- interface of In0.25Al0.625Ga0.125Sb with In0.625Ga0.375As0.5625Sb0.4375 grown on In0.625Ga0.375As0.5625Sb0.4375(001): HSE06+SOC electron barrier from the first layer into the second -1.11 eV, hole barrier from the first layer into the second 0.0849 eV, calculated first layer's gap 1.23 eV, calculated second layer's gap 0.206 eV
- orthorhombic AlGaN2 (110) [wurtzite (10-10)] covered by cubic ZrN (100), fit 2: r2SCAN+rVV10 shortest distance across 2.29 Å, interface dipole -1.73 eV
- Pm-3m ThTe(110) on P-4m2 CdZnTe2(100) [zincblende (110)]: r2SCAN+rVV10 (remark: this method failed a lab check: work of separation) work of separation 0.990 J/m²
- orthorhombic GeS (001) covered by orthorhombic Gd3GaO6 (110): r2SCAN+rVV10 work of separation 0.813 J/m², shortest distance across 1.91 Å, interface dipole -1.55 eV
- rock-salt NdS (100) covered by bcc Na (110): r2SCAN+rVV10 work of separation 0.474 J/m², shortest distance across 2.88 Å, contact potential 0.629 eV
- P63/mmc WS2(0001) on R-3m Ba3V2O8(0001): r2SCAN+rVV10 with HSE06 band edges valence offset (film less substrate) 0.162 eV, conduction offset (film less substrate) -3.68 eV
- orthorhombic TlF3 (101) covered by CdSb-type ZnAs (100): r2SCAN+rVV10 work of separation 1.91 J/m², shortest distance across 1.80 Å, interface dipole -1.44 eV
- tetragonal Hf3Rh2C2(110) surface (I4/mmm): DFT (r2SCAN) work function 4.07 eV
- orthorhombic Ge2ON2 (010) covered by hexagonal WB2 (0001): r2SCAN+rVV10 (remark: this method failed a lab check: work of separation) work of separation 4.53 J/m²
- P-3m1 La2O3(01-11) on P-3m1 Sm2O2S(0001), fit 2: r2SCAN+rVV10 with HSE06 band edges (remark: 4f levels left out) valence offset (film less substrate) -0.924 eV, conduction offset (film less substrate) 0.417 eV
- monoclinic LaNbO4 (110) covered by tetragonal GeO2 (101): r2SCAN+rVV10 work of separation 1.11 J/m², shortest distance across 1.85 Å, interface dipole 2.64 eV
- AlGaSb2 (001) contacted by Mg: r2SCAN with HSE06 band edges (remark: this method failed a lab check: a barrier's change between two contacts on one III–V crystal; this method failed a lab check: a barrier's change between two nitrides or other such compounds on Si or Ge) electron barrier 0.299 eV, hole barrier 0.549 eV
- hexagonal Ru (0001) covered by tetragonal Mo5Si3 (101): r2SCAN+rVV10 work of separation 5.13 J/m², shortest distance across 2.45 Å, contact potential -0.535 eV
- monolayer MoSi2N4 on Os(10-10): r2SCAN+rVV10 unrelaxed work of separation 0.526 J/m², spacing 2.98 Å, work function of the contact 5.17 eV, change of vacuum level on adding the sheet -1.15 eV
- hexagonal MoTe2 (0001)/cubic CdTe (111)A interface, fit 2: r2SCAN+rVV10 with HSE06 band edges valence offset (film less substrate) -0.317 eV, conduction offset (film less substrate) -0.399 eV [measured: the interface of MoTe2 with CdTe: valence band offset = 0.03 eV (MoTe2's edge is the higher, CdTe(111) film on MoTe2(0001), photoemission)]
- cubic ZnS (110) covered by orthorhombic YCuS2 (100): r2SCAN+rVV10 work of separation 0.285 J/m², shortest distance across 2.32 Å, interface dipole -0.0540 eV
- Im-3m Nb(111) on P-1 In4Sn3O12(001): r2SCAN+rVV10 with HSE06 band edges (remark: this method failed a lab check: a barrier's change between two metals on one substrate) electron barrier -0.805 eV, hole barrier 3.58 eV
- In2Se3-tet/PbBi2Te4 van der Waals heterostructure: r2SCAN+rVV10 with HSE06 band edges electron barrier from the lower sheet into the upper 0.988 eV
- rhombohedral RbTmS2 (10-14) covered by fluorite-type NiSi2 (111), fit 2: r2SCAN+rVV10 (remark: this method failed a lab check: work of separation) work of separation 0.621 J/m²
- hexagonal MoSe2 (0001) covered by rhombohedral KErS2 (10-14): r2SCAN+rVV10 work of separation 0.333 J/m², shortest distance across 3.44 Å, interface dipole -0.263 eV
- trigonal MgBr2 (0001)/cubic Ge (111) interface: r2SCAN+rVV10 with HSE06 band edges valence offset (film less substrate) -3.42 eV, conduction offset (film less substrate) 1.37 eV
- C2/c NdB3O6(10-1) on Fd-3m Ge(100): r2SCAN+rVV10 work of separation 0.559 J/m², shortest distance across 2.07 Å, interface dipole -0.466 eV
- P31c Si3N4(10-10) on Fd-3m Si(110): r2SCAN+rVV10 work of separation 3.09 J/m², shortest distance across 1.70 Å, interface dipole -1.25 eV
- Ir(111) on ZnO(11−20) (wurtzite structure): r2SCAN+rVV10 with HSE06 band edges electron barrier 0.349 eV [measured: Ir on ZnO: Schottky barrier for electrons = 0.54 eV ((000-1) face, O-polar, ideality factor 1.66, I-V)]
- AlF3 (01−12) covered by Ga (010): r2SCAN+rVV10 spacing 1.54 Å
- In2Se3-oct/WSi2N4 van der Waals heterostructure: r2SCAN+rVV10 binding energy 16.8 meV/Å², spacing 3.39 Å, interface dipole 0.496 eV
- rhombohedral Bi (0001) covered by rock-salt InTe (111): r2SCAN+rVV10 work of separation 0.717 J/m², shortest distance across 3.32 Å, contact potential 0.00135 eV
- rhombohedral NaInSe2 (01-12)/cubic GaAs (111)B interface, fit 3: r2SCAN+rVV10 with HSE06 band edges valence offset (film less substrate) -1.24 eV, conduction offset (film less substrate) -0.762 eV
- trigonal BaZnO2 (01-12)/hexagonal InN (11-20) interface: r2SCAN+rVV10 with HSE06 band edges valence offset (film less substrate) -0.549 eV, conduction offset (film less substrate) 2.75 eV
- cubic VN (100) covered by 1T-PtTe2 (0001): r2SCAN+rVV10 work of separation 0.675 J/m², shortest distance across 2.93 Å, contact potential 0.749 eV
- Re (10-10)/single-layer BiOBr junction: r2SCAN+rVV10 with HSE06 band edges (remark: this method failed a lab check: a barrier's change between two contacts, against spectra) electron barrier -0.451 eV, hole barrier 3.56 eV
- orthorhombic KO (111)/hexagonal MoTe2 (0001) interface: r2SCAN+rVV10 with HSE06 band edges valence offset (film less substrate) 0.0662 eV, conduction offset (film less substrate) 3.09 eV